First-principles data

CaZnBr₂ [R3̄m, rhombohedral] by HSE06 (remark: doubtful) -> electron band mass 0.45 m_e
CoPt₂Ni [P2/m, monoclinic], +2.4% biaxial strain parallel to (001) by PBEsol (remark: without LO-TO splitting) -> highest optical phonon frequency at Γ 240 cm-1
PtAu₂Zn₃ [P4/mmm, tetragonal] by HSE06 -> mean atomic volume 15.4 Å³ per atom
Cd2Zn2S3Se [Amm2] by PET-OMAD-S (machine-learned potential) -> enthalpy of formation -0.68 eV per atom
Sc₂HfIr₂ [P3̄m1, trigonal], ε_[112̄0] = +2.25%, uniaxial by r2SCAN (remark: without LO-TO splitting) -> highest optical phonon frequency at Γ 258 cm-1
RbK₂InCl₄ [P2/m, monoclinic], +0.75% biaxial strain parallel to (001) by PBEsol -> strain energy E_s 0.243 meV per atom, ⟨σ_∥⟩ (tension positive) 0.163 GPa
chalcopyrite ZnSiP₂ [I4̄2d, tetragonal] by PBEsol -> mean atomic volume 18.7 Å³ per atom
TiNbAl₄ [Amm2, orthorhombic] by HSE12 -> density of states within about 0.2 eV of the Fermi energy 0.287 states/eV per atom
Cd₂HgZnTe₄ [P3m1, trigonal] by LDA (remark: doubtful: the gap is so narrow that the bands may be inverted) -> hole effective mass (harmonic mean over directions) 0.073 m_e
TiSn₃C₄ [P3m1, trigonal] by PET-MAD-S 1.6 (machine-learned potential) -> bulk elastic modulus 145 GPa
Pd₄Au₃Al [I4/mmm, tetragonal] by TM -> enthalpy of formation -0.35 eV per atom
Th₄N₄ClF₃ [Cm, monoclinic] by r2SCAN+SOC (remark: doubtful) -> hole effective mass (harmonic mean over directions) 1.068 m_e
Ag₅Sn [C2, monoclinic] by PBEsol -> density of states within about 0.2 eV of the Fermi energy 0.273 states/eV per atom
Hf₃TiO₈ [C2/m, monoclinic] by vdW-DF -> mean atomic volume 12.5 Å³ per atom
Si₂GeSn [R3̄m, rhombohedral] by r2SCAN (remark: without LO-TO splitting) -> highest optical phonon frequency at Γ 464 cm-1
β-Li₃Sb by r2SCAN -> theoretical E_g 1.10 eV [measured: band gap 1.25 eV (β)]
Cs₂Cd₂SSe₂ [C2/m, monoclinic], -1% biaxial strain parallel to (100) by rSCAN -> theoretical min. direct gap 1.787 eV
Ir2NiCoAl4 [Cmmm] by r2SCAN+rVV10 -> density of states within about 0.2 eV of the Fermi energy 0.387 states/eV per atom
Mo₂Ru₃RhSi₂ [I4mm, tetragonal] by r2SCAN -> mean atomic volume 13.4 Å³ per atom
Ba₂Mn₂FeCoP₄ [C222, orthorhombic] by HSE06 -> density of states within about 0.2 eV of the Fermi energy 0.403 states/eV per atom
PdO₂ [R3̄m, rhombohedral], keeping the NiO₂ lattice by optPBE-vdW -> minimum optical phonon frequency ω_min at the Γ point (imaginary modes negative) 504.2 cm-1
SnGe₅S₂Te₄ [Cm, monoclinic] by r2SCAN (remark: doubtful) -> electron band mass 0.23 m_e
NaSrGaF₆ [P312, trigonal] by PBEsol -> enthalpy of formation -3.14 eV per atom
Cu₂ZnI₄ [P4̄2m, tetragonal] by LDA -> bulk elastic modulus 33 GPa
Ta₃NbRh₄In₂ [Amm2, orthorhombic] by PET-OMat-S (machine-learned potential) -> enthalpy of formation -0.41 eV per atom
LaYS₂ [R3̄m, rhombohedral] by r2SCAN -> a 3.996 angstrom, cell parameter along the c axis 20.15 angstrom, theoretical density 5.218 g cm⁻³, average nearest-neighbor distance 2.813 angstrom
SnSiO4 [I-4], +4.5% biaxial strain in the (001) plane by rigid-ion Morse (force field) (remark: doubtful: it relaxed to a cell whose proportions differ from the given one's by over 8%) -> strain energy E_s 16.10 meV per atom, ⟨σ_∥⟩ (tension positive) 2.537 GPa
SrCu₃S₂O₂ [Amm2, orthorhombic] by MACE-MPA-0 (machine-learned potential) -> mean atomic volume 17.8 Å³ per atom
Y₂ScInN₄ [P4/mmm, tetragonal], (001) plane strained biaxially by -1.5%, remaining dimensions unchanged by r2SCAN -> strain energy E_s 9.008 meV per atom, ⟨σ_∥⟩ (tension positive) -7.088 GPa
Ti₂Sn [I4/mmm, tetragonal], keeping the Hf₂Sn lattice by HISS -> density of states within about 0.2 eV of the Fermi energy 1.038 states/eV per atom, mean Fermi velocity ⟨v_F⟩ 1.936 10⁵ m/s
Cs₂Na₂Mg₄As₃P [I4mm, tetragonal] by SCAN+rVV10 -> enthalpy of formation -0.73 eV per atom
Ba₂SrCa₃As₆ [R32, rhombohedral] by optB88-vdW -> theoretical E_g 0.00 eV